{"compound": "orthorhombic intermetallic Y2Ni4Al3", "space_group": "Cmce, no. 64", "method": "r²SCAN", "NN Ni–Al separation [Å]": 2.44, "NN Y–Ni separation [Å]": 2.73}
{"compound": "triclinic strontium cobalt oxide (Sr2Co3O8)", "space_group": "P-1, no. 2", "method": "r2SCAN+U", "NN Co–O separation [Å]": 1.80, "NN Sr–O separation [Å]": 2.38}
{"compound": "orthorhombic SrCu2GeSe4", "space_group": "Ama2, no. 40", "method": "r²SCAN", "NN Ge–Se separation [Å]": 2.38, "NN Cu–Se separation [Å]": 2.41, "NN Sr–Se separation [Å]": 3.19}
{"compound": "orthorhombic intermetallic Hf2Mn", "space_group": "Cmcm, no. 63", "method": "r²SCAN", "NN Hf–Mn separation [Å]": 2.86, "nearest-neighbour spacing d(Hf–Hf) [Å]": 3.02}
{"compound": "monoclinic intermetallic Ni7Pt5", "space_group": "C2/m, no. 12", "method": "r²SCAN", "nearest-neighbour spacing d(Ni–Ni) [Å]": 2.53, "NN Ni–Pt separation [Å]": 2.54}
{"compound": "monoclinic cesium lanthanum yttrium selenide (Cs3La2YSe6)", "space_group": "C2/m, no. 12", "method": "r2SCAN+rVV10", "NN Y–Se separation [Å]": 2.91, "NN La–Se separation [Å]": 3.02, "NN Cs–Se separation [Å]": 3.58}
{"compound": "Sc4MnRh5", "space_group": "P4/mmm", "method": "r²SCAN", "NN Mn–Rh separation [Å]": 2.70, "NN Sc–Rh separation [Å]": 2.73}
{"compound": "monoclinic rubidium magnesium vanadium bromide (RbMgVBr6)", "space_group": "C2, no. 5", "method": "r2SCAN+U+rVV10", "NN V–Br separation [Å]": 2.54, "NN Mg–Br separation [Å]": 2.65, "NN Rb–Br separation [Å]": 3.37}
{"compound": "trigonal rubidium potassium uranium bromide (RbKUBr6)", "space_group": "P-31c, no. 163", "method": "r2SCAN+U", "NN U–Br separation [Å]": 2.80, "NN K–Br separation [Å]": 3.29, "NN Rb–Br separation [Å]": 3.46}
{"compound": "orthorhombic samarium plutonium nitride (Sm2PuN4)", "space_group": "Pbam, no. 55", "method": "r²SCAN", "NN Pu–N separation [Å]": 1.97, "NN Sm–N separation [Å]": 2.39}
{"compound": "EuPt4B", "space_group": "P6/mmm", "method": "r²SCAN", "NN Pt–B separation [Å]": 2.19, "nearest-neighbour spacing d(Pt–Pt) [Å]": 2.75, "NN Eu–Pt separation [Å]": 3.13}
{"compound": "tetragonal lutetium bismuth vanadium oxide (LuBiV2O8)", "space_group": "I-4m2, no. 119", "method": "r²SCAN", "NN V–O separation [Å]": 1.71, "NN Lu–O separation [Å]": 2.29, "NN Bi–O separation [Å]": 2.34}